Simulation summary

ZnPbO2 (#99), ultrathin sheet, 2 layers; rVV10; average electron effective mass 0.37 mₑ
ZnCd2MgS4 (#6), neutral V_S defect (next to 3 Cd and 1 Mg), 32-atom cell; r²SCAN; mean outward relaxation of the nearest neighbours around the defect -0.136 Å; largest atomic shift in the host crystal 1.141 Å
NiAs-type SnPt (#194); rSCAN; density of electronic states g(E) within roughly 0.4 eV on either side of the Fermi level 0.325 states/eV per atom
antiferrodistortive strontium titanate, Br_O defect (4-fold site), 16.7% Br; SCAN; total spin moment per cell 1 μ_B; largest atomic spin magnetic moment 0.455 μ_B
O1-nickel dioxide (#164), Au_Ni defect, under -0.5% of biaxial strain in the (0001) plane, 1 in 9; revTPSS (remark: doubtful: it includes the strain energy of another functional's geometry); substitutional energy 3.67 eV
NiAl2 (#164); EAM (force field); mean atomic volume 13.4 Å³ per atom
Ga2TeSe (#160), ultrathin sheet, 3 layers; DFT-LDA (remark: doubtful); CBM depth below vacuum 4.86 eV
Sn3GeO8 (#47), neutral F_i defect, 24-atom cell; GGA-PBEsol; total spin moment per cell 1 μ_B; largest atomic spin magnetic moment 0.567 μ_B
Fe2Ni3, (100) film, about 7 Å thick ({211} on the underlying cubic axes), with Pt for the outermost Ni; GGA-PBEsol; density of electronic states g(E) within roughly 0.2 eV on either side of the Fermi level 1.113 states/eV per atom; electron spin polarization in an energy window around E_F -66.17 %; largest atomic spin magnetic moment 2.900 μ_B
(1 1 0)-oriented CuY surface (#221), 7.3 Å film; r²SCAN; calculated band gap 0.00 eV [experiment: bulk CuY (B2 (CsCl type), Pm-3m): band gap = 0 eV (a metal, no gap)]
luzonite-type Ga3InAs4; r²SCAN; mean atomic volume 24.1 Å³ per atom
zinc-blende GaP (F-43m), As substituting for P, 1 in 16; r2SCAN+D3(BJ) (remark: doubtful: it includes the strain energy of another functional's geometry); substitutional energy 0.18 eV
Tl4Se3S (Fmm2); LAK (remark: doubtful: it includes the strain energy of another functional's geometry); TlSe–TlS mixing energy (I4/mcm endmembers as reference) 3.191 meV per atom
CsLaSi4 (C2221), K substituting for Cs, 12.5% K; GGA-PBEsol; lattice parameter a 9.238 Å; lattice constant b 9.570 Å; cell parameter along the c axis 6.433 Å; mean dopant–neighbour distance over the 20 closest atoms 3.679 Å; volumetric strain based on volume per atom -0.580 %
In2SeS (#31); GGA-PBEsol; InS–InSe mixing energy (Pnnm endmembers as reference) 6.274 meV per atom
GaIn3Se2S2 (#160), neutral S_Ga defect, under +2.4% of biaxial strain in the (0001) plane (on the ordered crystal's own axes), 32-atom cell; rev-vdW-DF2 (remark: doubtful); total spin moment per cell 0.141 μ_B; largest atomic spin magnetic moment 0.028 μ_B